First-principles data

Q: What does r²SCAN give for Ti4MoC4N [R-3m]?
A: The ρ_calc is 5.79 g cm⁻³, the energy above the lowest-energy combination of other phases is 57 meV/atom, the atomization energy per atom is 6.96 eV atom⁻¹ and the density of states at the Fermi level is 0.34 per eV per atom.

Q: What does r²SCAN give for ZrPtSn [F-43m]?
A: The shear modulus μ is 70 GPa and the Young's modulus of elasticity is 182 GPa.

Q: What does r²SCAN give for the (100) surface of Ni2GeP [Pbcm] (no spin)?
A: The work function φ is 4.85 eV.

As measured, NaAlSi2O6 (C2/c) has a formation enthalpy of -3030.9 kJ/mol (jadeite, 298 K).
Q: What does the RPA on formation and cohesion (on r2SCAN's orbitals) give for jadeite (NaAlSi2O6) [C2/c]?
A: The cohesive energy in the random-phase approximation is 5.86 eV atom⁻¹ and the ACFDT-RPA formation energy is -3.07 eV atom⁻¹.

Q: What does r²SCAN give for SrIr2O6 [P-31m]?
A: The E_form is -1.41 eV atom⁻¹.

Q: What does r²SCAN give for LaCo2Ga [Pmma]?
A: The ρ_calc is 7.40 g cm⁻³, the energy above the lowest-energy combination of other phases is 55 meV/atom, the atomization energy per atom is 4.35 eV atom⁻¹ and the density of states at the Fermi level is 0.82 per eV per atom.

Q: What does r²SCAN give for LiAlGe [F-43m]?
A: The magnetic moment per atom is 0.00 μB per atom.

Task: estimate the r²SCAN result for FeZn [P4/mmm].
Answer: magnetization μ_0M (r2SCAN) 1.18 T

Task: estimate the r²SCAN result for TiGa2 [I41/amd].
Answer: average volume per atom 15.4 Å³ per atom

Task: estimate the r2SCAN+rVV10 result for GeAs2Te4 [R-3m] (nonmagnetic calculation).
Answer: compression modulus 40 GPa

Q: What does PBEsol+DMFT at 600 K with U = 5.3 eV and a fixed double counting give for Ni3CdN [Pm-3m] (u: 5.3, double counting: fixed, kelvin: 600)?
A: The spectral weight on magnetic ions normalised to the total at the poorer edge of the DMFT energy gap, assigned 0 if there is no gap or a broad band sets it is 0.00 %.

Task: estimate the r²SCAN result for SrPdIn3 [Pnma].
Answer: E_form -0.59 eV atom⁻¹

Task: estimate the r²SCAN result for Co3Al2B2 [Cmmm].
Answer: compression modulus 205 GPa

Task: estimate the r2SCAN+rVV10 result for GeI3 (11-26) [R-3].
Answer: surface energy per unit area 0.13 J/m^2

Task: estimate the r²SCAN result for Au2ZnGa2 (10-10) [P63/mmc].
Answer: work function φ 4.16 eV

Task: estimate the r2SCAN+rVV10 result for Cd4Se3S [Pmn21].
Answer: ρ_calc 5.42 g cm⁻³, energy above the lowest-energy combination of other phases 2 meV/atom and atomization energy per atom 2.80 eV atom⁻¹